hafnon (HfSiO<sub>4</sub>) by DD-PBE0 → calculated band-gap energy 8.02 eV [experiment: HfSiO4 (amorphous): band gap = 6.0 eV]
NbZr2CN2 [I4mm], on the lattice of HfZr2CN2 by r²SCAN → calculated band-gap energy 0.00 eV
TaW<sub>3</sub> [Cmcm] by vdW-DF-cx → calculated band-gap energy 0.00 eV
Cs4TlCl5 [I4], -2.4% uniaxial strain along [100] by GGA-PBEsol → calculated band-gap energy 4.15 eV
MgAgZn2 [P4/mmm], on the lattice of MgPdZn2 by HISS → calculated band-gap energy 0.00 eV
ordered AlAs<sub>0.25</sub>Sb<sub>0.75</sub> [P3m1], +3% uniaxial deformation along [0001], cell otherwise fixed by HSE → calculated band-gap energy 0.87 eV
Bi2Sb2S2Te3Se [Cm] by HSE06+D3(BJ) → calculated band-gap energy 0.37 eV
Nb<sub>2</sub>FeNiSn<sub>2</sub> [I-42d] by HSE → calculated band-gap energy 0.65 eV
RhCu<sub>7</sub> [P4/mmm] by N12 → calculated band-gap energy 0.00 eV
ZrMo<sub>2</sub>O<sub>8</sub> [P-3m1] by SCAN0 → calculated band-gap energy 5.66 eV
CsCdAs [P4/nmm] by HSE → calculated band-gap energy 0.86 eV
Hg<sub>6</sub>Se<sub>2</sub>Te<sub>3</sub>S [C2] by TASK (remark: doubtful: so small a gap may close between the k-points) → calculated band-gap energy 0.03 eV